Simulation summary

When Mn$_{2}$Pd$_{3}$Ag$_{6}$ (No. 12) is calculated with PET-OMat-S (machine-learned potential), the volume per atom is 16.5 Å^3/atom.